DFT results

We ran r2SCAN+D3(BJ) on Ga3Se2S (P3m1) ((0001) biaxial strain, ε = +0.75%) and found that its hole mass (harmonic mean over directions) is 0.349 m_e, its energy relative to the unstrained cell is 0.960 meV/atom and its mean in-plane stress, positive in tension is 0.973 GPa.
When Hf2SnS4Se2 (P3m1) (at a pressure of 1 GPa) is calculated with OFR2, the hole mass (harmonic mean over directions) is 0.332 m_e.
When C8H32N4O16P4 (I-4) (at a pressure of 1 GPa) is calculated with PBEsol+D3 (remark: doubtful), the hole mass (harmonic mean over directions) is 7.888 m_e.
We ran r2SCAN on tantala (Pbam) (ε_[100] = -2%, uniaxial) (remark: doubtful) and found that its hole mass (harmonic mean over directions) is 4.252 m_e.
We ran HLE16 on NaGaSbH (P63mc) and found that its hole mass (harmonic mean over directions) is 0.206 m_e and its median energy of the optical transitions is 3.606 eV.
We ran r2SCAN on Li3TaNb2Co3Al3 (Cc) (remark: doubtful: the gap is so narrow that the bands may be inverted) and found that its hole mass (harmonic mean over directions) is 0.861 m_e.
We ran PBEsol on alpha-gallium(III) oxide (R-3c) ((10-10) biaxial strain, ε = +2.4%) and found that its hole mass (harmonic mean over directions) is 1.226 m_e, its energy relative to the unstrained cell is 11.84 meV/atom and its mean in-plane stress, positive in tension is 8.216 GPa.
When ordered NaTaSe1.5S0.5 (P3m1) ((0001) biaxial strain, ε = -2%) is calculated with r2SCAN (remark: doubtful), the hole mass (harmonic mean over directions) is 0.499 m_e.